Simulation summary

Within transition-state theory on rev-vdW-DF2//r2SCAN+rVV10 (no better than guessing on published processes), the initial uptake of bis(cyclopentadienyl)dimethylhafnium after the inhibitor acetic acid (100 Pa; a layer with a one-molecule gap in each cell wherever it stays) on bare W(110) vs. a-SiO2 (4.1 OH/nm²) (precursor at 10 Pa) (remark: this method missed its lab check on sticking probabilities; first steps on ideal surfaces, not a film's selectivity; one patch of a glass that a learned potential made; the slab has a lower form; this approach missed its lab check on selectivity; uptake on SiO2 may be too low; uptake on W(110) may be too low) is found to have a log10 of the uptake rate on W(110) over that on SiO2 (150 °C) of -44.7.